Calculated properties

## AuAl<sub>2</sub> (space group Fm-3m, #225), vanadium diffusion via vacancies, on Al's site, paired with a vacancy of Al, rich limits set by the pure elements or spontaneous vacancies, ignoring other compounds
r2SCAN results
remark: this method missed its lab check; diffusion in real samples may be far faster
activation energy of diffusion with equilibrium vacancies (Au-rich): 2.01 eV
activation energy of diffusion with equilibrium vacancies (Al-rich): 2.74 eV

## Ni2Al3 (space group P-3m1), Zr migration by the vacancy mechanism, on Al's site, paired with a vacancy of Al, rich limits set by the pure elements or spontaneous vacancies, ignoring other compounds
RPBE on r2SCAN geometries results
remark: the same calculation in r2SCAN missed its lab check; an upper bound; diffusion in real samples may be far faster
activation energy of diffusion with equilibrium vacancies (Ni-rich): 2.30 eV
activation energy of diffusion with equilibrium vacancies (Al-rich): 3.29 eV

## ZrC (space group Fm-3m), Ge migration by the vacancy mechanism, on C's site, paired with a vacancy of C, rich limits set by the pure elements or spontaneous vacancies, ignoring other compounds
optB86b-vdW on r2SCAN geometries results
remark: the same calculation in r2SCAN missed its lab check; diffusion in real samples may be far faster
activation energy of diffusion with equilibrium vacancies (Zr-rich): 2.96 eV
activation energy of diffusion with equilibrium vacancies (C-rich): 4.14 eV

## MoC (space group P-6m2, #187), Hf diffusion via vacancies, on Mo's site, paired with a vacancy of Mo, rich limits set by the pure elements or spontaneous vacancies, ignoring other compounds
PBEsol on r2SCAN geometries results
remark: the same calculation in r2SCAN missed its lab check; diffusion in real samples may be far faster
activation energy of diffusion with equilibrium vacancies (Mo-rich): 9.02 eV
activation energy of diffusion with equilibrium vacancies (C-rich): 8.57 eV

## RuSi (space group Pm-3m, #221), Au diffusion via vacancies, on Ru's site, paired with a vacancy of Ru, rich limits set by the pure elements or spontaneous vacancies, ignoring other compounds
RPBE on r2SCAN geometries results
remark: the same calculation in r2SCAN missed its lab check; may not be converged with the cell's size; an upper bound; diffusion in real samples may be far faster
activation energy of diffusion with equilibrium vacancies (Ru-rich): 4.20 eV
activation energy of diffusion with equilibrium vacancies (Si-rich): 3.73 eV

## Os (space group P6<sub>3</sub>/mmc, #194), Y diffusion via vacancies, on Os's site, paired with a vacancy of Os
PBEsol on r2SCAN geometries results
remark: the same calculation in r2SCAN missed its lab check on differences between solutes
activation energy of diffusion with equilibrium vacancies: 5.66 eV
activation energy of diffusion at a fixed vacancy concentration: 2.18 eV

## OsAl (space group Pm-3m, #221), Ni diffusion via vacancies, on Os's site, paired with a vacancy of Os, rich limits set by the pure elements or spontaneous vacancies, ignoring other compounds
RPBE on r2SCAN geometries results
remark: the same calculation in r2SCAN missed its lab check; an upper bound; diffusion in real samples may be far faster
activation energy of diffusion with equilibrium vacancies (Os-rich): 3.96 eV
activation energy of diffusion with equilibrium vacancies (Al-rich): 3.24 eV

## HfB<sub>2</sub> (space group P6/mmm, #191), Ir diffusion via vacancies, on Hf's site, paired with a vacancy of Hf, rich limits set by the pure elements or spontaneous vacancies, ignoring other compounds
optB86b-vdW on r2SCAN geometries results
remark: the same calculation in r2SCAN missed its lab check; may not be converged with the cell's size; diffusion in real samples may be far faster
activation energy of diffusion with equilibrium vacancies (Hf-rich): 9.14 eV
activation energy of diffusion with equilibrium vacancies (B-rich): 6.02 eV

## NiSi (space group Pnma, #62), La diffusion via vacancies, on Si's site, paired with a vacancy of Si, axes b < a < c, rich limits set by the pure elements or spontaneous vacancies, ignoring other compounds
RPBE on r2SCAN geometries results
remark: the same calculation in r2SCAN missed its lab check; may not be converged with the cell's size; an upper bound; diffusion in real samples may be far faster
activation energy of diffusion with equilibrium vacancies (Ni-rich): 0.22 eV
activation energy of diffusion with equilibrium vacancies (Si-rich): 1.15 eV

## Mo3Al (space group Pm-3n), Li migration by the vacancy mechanism, on Mo's site, paired with a vacancy of Mo, rich limits set by the pure elements or spontaneous vacancies, ignoring other compounds
RPBE on r2SCAN geometries results
remark: the same calculation in r2SCAN missed its lab check; an upper bound; diffusion in real samples may be far faster
activation energy of diffusion with equilibrium vacancies (Mo-rich): 5.52 eV
activation energy of diffusion with equilibrium vacancies (Al-rich): 5.21 eV

## TaN (space group P-6m2, #187), Pt diffusion via vacancies, on N's site, paired with a vacancy of N, rich limits set by the pure elements or spontaneous vacancies, ignoring other compounds
optB86b-vdW on r2SCAN geometries results
remark: the same calculation in r2SCAN missed its lab check; an upper bound; diffusion in real samples may be far faster
activation energy of diffusion with equilibrium vacancies (Ta-rich): 5.46 eV
activation energy of diffusion with equilibrium vacancies (N-rich): 8.13 eV

## TaC (space group Fm-3m), Hf migration by the vacancy mechanism, on Ta's site, paired with a vacancy of Ta, rich limits set by the pure elements or spontaneous vacancies, ignoring other compounds
RPBE on r2SCAN geometries results
remark: the same calculation in r2SCAN missed its lab check; diffusion in real samples may be far faster
activation energy of diffusion with equilibrium vacancies (Ta-rich): 7.85 eV
activation energy of diffusion with equilibrium vacancies (C-rich): 7.43 eV

## ScAl (space group Pm-3m), Ag migration by the vacancy mechanism, on Al's site, paired with a vacancy of Al, rich limits set by the pure elements or spontaneous vacancies, ignoring other compounds
RPBE on r2SCAN geometries results
remark: the same calculation in r2SCAN missed its lab check; the whole cell distorts, so it may depend on the cell's size; an upper bound; diffusion in real samples may be far faster
activation energy of diffusion with equilibrium vacancies (Sc-rich): 2.78 eV
activation energy of diffusion with equilibrium vacancies (Al-rich): 3.64 eV

## IrO2 (space group P42/mnm), Ca migration by the vacancy mechanism, on Ir's site, paired with a vacancy of Ir, rich limits set by the pure elements or spontaneous vacancies, ignoring other compounds
r2SCAN results
remark: this method missed its lab check; a structure wasn't relaxed in its final electronic state; diffusion in real samples may be far faster
activation energy of diffusion with equilibrium vacancies (Ir-rich): 8.52 eV
activation energy of diffusion with equilibrium vacancies (O-rich): 5.66 eV

## HfN (space group Fm-3m, #225), Ge diffusion via vacancies, on Hf's site, paired with a vacancy of Hf, rich limits set by the pure elements or spontaneous vacancies, ignoring other compounds
optB86b-vdW on r2SCAN geometries results
remark: the same calculation in r2SCAN missed its lab check; diffusion in real samples may be far faster
activation energy of diffusion with equilibrium vacancies (Hf-rich): 4.97 eV
activation energy of diffusion with equilibrium vacancies (N-rich): 3.31 eV

## W (space group Pm-3n, #223), Ga diffusion via vacancies, on W's site, paired with a vacancy of W
RPBE on r2SCAN geometries results
remark: the same calculation in r2SCAN missed its lab check on differences between solutes
activation energy of diffusion with equilibrium vacancies: 5.99 eV
activation energy of diffusion at a fixed vacancy concentration: 2.52 eV

## MoP (space group P-6m2, #187), Ti diffusion via vacancies, on Mo's site, paired with a vacancy of Mo, rich limits set by the pure elements or spontaneous vacancies, ignoring other compounds
r2SCAN results
remark: this method missed its lab check; a structure wasn't relaxed in its final electronic state; a saddle isn't fully relaxed; diffusion in real samples may be far faster
activation energy of diffusion with equilibrium vacancies (Mo-rich): 6.27 eV
activation energy of diffusion with equilibrium vacancies (P-rich): 4.86 eV

## TiTaN<sub>2</sub> (space group I4<sub>1</sub>/amd, #141), N-vacancy-assisted migration of N-site Cd, an ordered alloy
r2SCAN results
remark: this method missed its lab check; diffusion in real samples may be far faster
activation energy of diffusion with equilibrium vacancies (against N2): 3.94 eV

## Ti<sub>2</sub>CN (space group I4<sub>1</sub>/amd, #141), Ti-vacancy-assisted migration of Ti-site Au, an ordered alloy
PBEsol on r2SCAN geometries results
remark: the same calculation in r2SCAN missed its lab check; diffusion in real samples may be far faster
activation energy of diffusion with equilibrium vacancies (against bulk Ti): 8.32 eV

## ZrB<sub>2</sub> (space group P6/mmm, #191), Cr diffusion via vacancies, on Zr's site, paired with a vacancy of Zr, rich limits set by the pure elements or spontaneous vacancies, ignoring other compounds
r2SCAN results
remark: this method missed its lab check; may not be converged with the cell's size; diffusion in real samples may be far faster
activation energy of diffusion with equilibrium vacancies (Zr-rich): 10.23 eV
activation energy of diffusion with equilibrium vacancies (B-rich): 7.03 eV

## Pd<sub>2</sub>Si (space group P-62m, #189), Mo diffusion via vacancies, on Pd's site, paired with a vacancy of Pd, rich limits set by the pure elements or spontaneous vacancies, ignoring other compounds
RPBE on r2SCAN geometries results
remark: the same calculation in r2SCAN missed its lab check; diffusion in real samples may be far faster
activation energy of diffusion with equilibrium vacancies (Pd-rich): 2.62 eV
activation energy of diffusion with equilibrium vacancies (Si-rich): 1.63 eV

## TiSi (space group Pnma, #62), Ni diffusion via vacancies, on Ti's site, paired with a vacancy of Ti, axes b < c < a, rich limits set by the pure elements or spontaneous vacancies, ignoring other compounds
r2SCAN results
remark: this method missed its lab check; diffusion in real samples may be far faster
activation energy of diffusion with equilibrium vacancies (Ti-rich): 6.26 eV
activation energy of diffusion with equilibrium vacancies (Si-rich): 4.65 eV

## Ru<sub>2</sub>Al<sub>3</sub> (space group I4/mmm, #139), Mo diffusion via vacancies, on Al's site, paired with a vacancy of Al, rich limits set by the pure elements or spontaneous vacancies, ignoring other compounds
optB86b-vdW on r2SCAN geometries results
remark: the same calculation in r2SCAN missed its lab check; diffusion in real samples may be far faster
activation energy of diffusion with equilibrium vacancies (Ru-rich): 2.64 eV
activation energy of diffusion with equilibrium vacancies (Al-rich): 3.76 eV